DFT results

Q: What does LDA give for Pt4NiAl5 (No. 65)?
A: The N(E) within ~0.4 eV of E_F is 0.374 states/eV per atom.

Q: What does r2SCAN+SOC give for the (010) surface of ZrGe (Cmcm) (20.1 Å film)?
A: The theoretical band-gap energy is 0.00 eV.
Experiment gives bulk ZrGe (Pnma) a band gap of 0 eV (metallic, no gap).

Task: estimate the PBEsol result for a neutral vacancy on the Cu sublattice (site 1 of 2) in CaPd6Cu6 (No. 12) (supercell of 26 atoms) (remark: doubtful: the average over energy may be far from the value at the Fermi level itself, and can even change the other way).
Answer: N(E) within ~0.4 eV of E_F 0.489 states/eV per atom

Q: What does HSE06 give for the Zr2MoGe6 (001) surface (No. 21) (13.7 Å thick)?
A: The theoretical band-gap energy is 0.00 eV.

Task: estimate the HSE06 result for ZnInPSe (No. 160).
Answer: average volume per atom 24.6 Å3/atom

Q: What does r²SCAN give for a neutral vacancy on the Si sublattice (next to 5 Fe, 2 Ir and 6 Si) in Fe3IrSi4 (No. 146) (32-site supercell, all Δμ = 0 relative to the elemental phases) (remark: doubtful: it includes the strain energy of another functional's geometry)?
A: The formation enthalpy is 1.86 eV.

Task: estimate the PBEsol result for a neutral vacancy on the P sublattice (site 4 of 8) in ordered Ga0.875Al0.125P (No. 8) (32-site supercell, all Δμ = 0 relative to the elemental phases).
Answer: formation enthalpy 2.34 eV

Q: What does r2SCAN+rVV10 give for a sheet of WMoTe4 (Cmm2) (2 layers)?
A: The cleaving energy is 0.34 J/m².

Q: What does HSEsol give for KGaS2 (Pna21)?
A: The theoretical band-gap energy is 3.75 eV.

Task: estimate the r²SCAN result for a neutral H interstitial in ScCu8Sn3 (No. 156) (supercell of 36 atoms).
Answer: N(E) within ~0.4 eV of E_F 0.331 states/eV per atom

Task: estimate the r2SCAN+rVV10 result for a Se-on-I substitution in Na2TcI6 (No. 148) (1/24 substitution).
Answer: unit cell dimension a 7.518 Å, c 18.68 Å, mean distance between the dopant and its 3 nearest neighbours 2.932 Å and volume change per atom -0.634 %

Q: What does PBEsol give for LaY2Ni9 (No. 166)?
A: The average volume per atom is 14.1 Å3/atom.

Task: estimate the SCAN+rVV10 result for a Mn-on-Se substitution (3-fold site) in Bi2Se3O10 (No. 15) (1/6 substitution) (remark: doubtful: it includes the strain energy of another functional's geometry).
Answer: substitution energy -2.53 eV

Task: estimate the HSE06 result for a W-on-Ge substitution in pyrite-type GeN2 (1/8 substitution).
Answer: theoretical widest DOS gap near the Fermi level E_F 1.206 eV, theoretical HOMO-LUMO gap 1.206 eV, net spin magnetisation per cell 2 μB and largest single-site spin moment (m_max) 1.113 μB

Task: estimate the LDA+U result for a Co-on-Si substitution in Ba3SiO5 (No. 140) (1/4 substitution).
Answer: net spin magnetisation per cell 5 μB and largest single-site spin moment (m_max) 3.036 μB

Task: estimate the PBEsol result for Mg2La2N2SO (No. 6).
Answer: theoretical band-gap energy 0.69 eV

Q: What does optPBE-vdW give for Sc4RhInGa2 (No. 166)?
A: The N(E) within ~0.2 eV of E_F is 0.541 states/eV per atom.

Q: What does HISS+SOC give for the VWMo2Si8 (010) surface (No. 35) (7.8 Å thick)?
A: The theoretical band-gap energy is 0.00 eV.

Q: What does PET-OMat-S (machine-learned potential) give for a Ni-on-Pd substitution (14-fold site) in Pd3B (No. 62) (1/24 substitution)?
A: The substitution energy is 0.46 eV.

Q: What does PET-OMat-S (machine-learned potential) give for Sc4PtNi2Au (R-3m)?
A: The average volume per atom is 17.5 Å3/atom.

Q: What does HSEsol give for ScPtIn2 (No. 63)?
A: The N(E) within ~0.2 eV of E_F is 0.343 states/eV per atom.

Task: estimate the HSE06 result for a neutral H interstitial in SrCoO6At (No. 149) (supercell of 27 atoms).
Answer: theoretical widest DOS gap near the Fermi level E_F 1.738 eV, theoretical HOMO-LUMO gap 1.738 eV and net spin magnetisation per cell 1 μB

Q: What does MGGAC give for the AuAl8 (001) surface (No. 139) (4.0 Å thick)?
A: The N(E) within ~0.2 eV of E_F is 0.437 states/eV per atom.

Task: estimate the HSE06 result for the CsGaBr4 (100) surface (No. 62) (12.2 Å thick).
Answer: theoretical band-gap energy 4.88 eV

Task: estimate the HSE06 result for Al2B3P4As (No. 160).
Answer: theoretical band-gap energy 1.14 eV

Q: What does r2SCAN+D4 give for a neutral Cs interstitial in Cs2As3 (Fmmm) (30-atom cell)?
A: The theoretical widest DOS gap near the Fermi level E_F is 0.644 eV and the theoretical HOMO-LUMO gap is 0.000 eV.

Task: estimate the HSE06+D3(BJ) result for a free-standing 2D crystal of PdGeSe4 (No. 10) (2 monolayers).
Answer: VBM depth below vacuum 6.09 eV

Task: estimate the r²SCAN result for the Fe5WSi4 (110) surface (No. 123) (7.7 Å thick).
Answer: workfunction 4.83 eV

Q: What does PBEsol give for the CsCaSbCl6 (11-20) surface (No. 149) (10.5 Å thick)?
A: The surface energy σ is 0.19 J/m².

Q: What does OFR2 give for ordered Mg0.5Hg0.25Zn0.25S (No. 121)?
A: The CBM effective mass is 0.20 m_0.

Task: estimate the HSE06 result for wolframite-type GaNbO4.
Answer: shortest nearest-neighbor distance 1.883 Å

Q: What does r2SCAN+SOC give for a neutral vacancy on the La sublattice in La2Ag3GaAl4 (No. 115) (30-site supercell, all Δμ = 0 relative to the elemental phases) (remark: doubtful: it includes the strain energy of another functional's geometry)?
A: The formation enthalpy is 4.27 eV.